According to HSE06+D3, a sheet of Hf3Se4Te2 in C2/m (1 layer) has an energy of cleavage of 0.2 J m⁻².

According to PBEsol, Rb2Te5 (rubidium telluride) in C2/m has an E_f of -0.5 eV per atom.

According to HSE06, a (110)-oriented surface of Zr-Ag-Zn compound Zr4AgZn in P4/mmm (6.9 Å thick) (remark: doubtful: it includes the strain energy of another functional's geometry) has a γ_surf of 1.8 J m⁻².

According to HSE06+BSE, Sc2In2Al3N7 (scandium indium aluminum nitride) in Cm has a n_BSE(589 nm) of 2.675.